Computed values

| crystal | system | theory | remark | result |
|---|---|---|---|---|
| 3C-SiC (F-43m) with In on 3.12% of the C sites (1.5×10²¹ cm⁻³) | periodic array of neutral dopants, at the undoped r2SCAN lattice, no spin-orbit coupling | HSE06 on r²SCAN geometries | not checked against measurements | theoretical mean energy of the lowest minority-spin impurity band in the gap (above the valence band edge) 1.67 eV; theoretical bottom of the lowest minority-spin impurity band in the gap (above the valence band edge) 1.67 eV; theoretical top of the lowest minority-spin impurity band in the gap (above the valence band edge) 2.26 eV; occupied fraction of the lowest minority-spin defect band inside the band gap 100 %; share on In of the lowest minority-spin impurity band in the gap 32 %; site-projected weight on the neighbors of In (lowest in-gap impurity band, minority spin) 28 % |
| GaN:Ge (P63mc, [Ge] = 2.7×10²¹ cm⁻³, 6.25% of N sites) | periodic array of neutral dopants, at the undoped r2SCAN lattice, no spin-orbit coupling | HSE06 on r²SCAN geometries | not checked against measurements; the valence band edge is ill-defined | theoretical mean energy of the lowest minority-spin impurity band in the gap (above the valence band edge) 0.65 eV; theoretical bottom of the lowest minority-spin impurity band in the gap (above the valence band edge) 0.36 eV; theoretical top of the lowest minority-spin impurity band in the gap (above the valence band edge) 0.83 eV; occupied fraction of the lowest minority-spin defect band inside the band gap 100 %; share on Ge of the lowest minority-spin impurity band in the gap 31 %; site-projected weight on the neighbors of Ge (lowest in-gap impurity band, minority spin) 33 % |